Calculated properties

At the Stillinger-Weber (force field) level, HgZnSSe (P3m1) shows a mean atomic volume of 24 Å³/atom.
At the DFT-PBE level, InGaSeTe (P4/mmm) shows an electronic density of states near the Fermi level (within about 0.2 eV) of 0.365 states/eV per atom and a mean magnitude of the group velocity on the Fermi surface of 8.552 10⁵ m/s.
According to DFT-PBE, cubic perovskite calcium zirconate (at a pressure of 4.5 GPa) (remark: doubtful) has a hole eff. mass (directional harmonic avg.) of 1.253 m_0.
At the HSE06@PBE level, a two-dimensional (2D) nanosheet of WMoSe3Te shows a calculated direct band gap of 1.810 eV.